plumbous iodide (PbI2), 2D form; TPSS; ionisation energy 6.53 eV
CuPt-ordered In2PAs (R3m); PBE+D3 (remark: doubtful: it includes the strain energy of another functional's geometry); E_form -0.23 eV per atom
defect chalcopyrite cadmium indium telluride (I-4); PBEsol; shear modulus (VRH average) 14.32 GPa; aggregate Young's modulus Y (VRH) 36.30 GPa; elastic constant C11 36.84 GPa; elastic constant C12 18.90 GPa; elastic constant C13 21.02 GPa
delta-tantalum(III) nitride (Fm-3m); optB86b-vdW; electronic density of states near the Fermi level (within about 0.2 eV) 0.406 states/eV per atom; mean Fermi velocity ⟨vF⟩ 9.893 10⁵ m/s
SnGe2O6 (C2); rigid-ion Morse (force field); V/N 18.1 Å³/atom
TaVO4 (P-421m), no spin; PBEsol; V/N 10.7 Å³/atom
RuNb3O8 (Immm); LDA; electronic density of states near the Fermi level (within about 0.4 eV) 0.270 states/eV per atom; shear modulus (VRH average) 94.25 GPa; aggregate Young's modulus Y (VRH) 253.2 GPa; isotropic Poisson ratio (VRH) 0.343; longitudinal sound velocity vl (polycrystalline) 7.914 km s⁻¹; speed of sound (shear waves, polycrystal) 3.868 km s⁻¹
InGa3As4 (Amm2), +1.5% biaxial strain in the (001) plane; SevenNet-0 (machine-learned potential); strain energy 2.482 meV/atom; direction-averaged in-plane stress σip (positive for tension) 1.034 GPa